{"formula": "amorphous In-Zn oxide (In:Zn = 1:1)", "case": "O atom (bonded to 1 In and 2 Zn; 3.03 Å from the defect) at interstitial H (charge +1; as a hydroxyl; nearest metals Zn at 2.3 Å, Zn at 2.3 Å, Zn at 2.6 Å, Zn at 2.9 Å and In at 3.0 Å)", "xc": "LAK on r2SCAN geometries", "remark": "such values missed their lab check; a learned potential made the glass", "¹⁷O quadrupole coupling constant (C_Q) [MHz]": 3.16}
{"formula": "partially Cl-exchanged GaN(10-10) (1.0 NH2 per nm² replaced by Cl), originally with one NH2 on each top Ga and one H on each top N", "case": "0.99 nm² surface cell", "xc": "r2SCAN+rVV10", "mean net atomic charge (Bader) before modification, surface Ga that gains 1 added Cl neighbours [e]": 1.69, "mean net atomic charge (Bader) after modification, surface Ga with 1 added Cl neighbours [e]": 1.67, "initial mean bond distance to back-bonded N neighbours, intact bonds, for surface Ga that takes up 1 added Cl [Å]": 1.954, "average backbond length to N after the modification for surface Ga bound to 1 of the added Cl (intact backbonds only) [Å]": 1.927}
{"formula": "near-surface outward diffusion of atomic O in the Sc-terminated ScSi(010) slab", "case": "axes c < a < b, 1.7 O atoms/nm², from the most stable site within 2.15 Å below the surface to the most stable surface site", "xc": "RPBE on rescaled rev-vdW-DF2 geometries", "remark": "not checked against measurements; run without spin, though it may be magnetic", "overall activation energy (no ZPE) [eV]": 1.24}
{"formula": "CoSi2", "sg": "#225", "case": "vanadium interstitial", "xc": "optB86b-vdW on r2SCAN geometries", "remark": "not checked against measurements", "dissolution energy of V, referenced to bulk V [eV]": -0.79}